[r2SCAN] triclinic In6AlPSb6 (space group P1, no. 1), point defect V_In× (site 2 of 6), 28 atoms per supercell, pure elements as reference (remark: doubtful): formation enthalpy = 3.1 eV
[HSE06] rhombohedral Y2VIr3 (space group R-3m, no. 166), point defect Y_V×, periodic cell with 24 atoms: density of states N(E) averaged over approximately EF ± 0.4 eV = 0.429 states/eV per atom
[rev-vdW-DF2] monoclinic MgPb4Se5 (space group C2/m, no. 12), (110) slab, d_slab = 12.0 Å (remark: doubtful: it includes the strain energy of another functional's geometry): surface energy γ = 0.5 J m-2
[PBEsol] PtAg3Zn4, (110)-cut slab, around 8 Å in thickness: density of states N(E) averaged over approximately EF ± 0.2 eV = 0.345 states/eV per atom